Compound & Space group & Method & Result \\
\hline
1T-vanadium diselenide & No. 164 & r²SCAN+rVV10 & area-normalized exfoliation energy 22.9 meV/Å^2; exfoliation energy without dispersion correction 5.18 meV/Å^2 \\
BiSbTe2S & No. 160 & optB86b-vdW & area-normalized exfoliation energy 22.9 meV/Å^2 \\
ScSiTe3 & No. 11 & r²SCAN+rVV10 & area-normalized exfoliation energy 19.7 meV/Å^2; exfoliation energy without dispersion correction 4.31 meV/Å^2 \\
Bi2TeS5 & No. 11 & r²SCAN+rVV10 & area-normalized exfoliation energy 31.2 meV/Å^2; exfoliation energy without dispersion correction 17.55 meV/Å^2 \\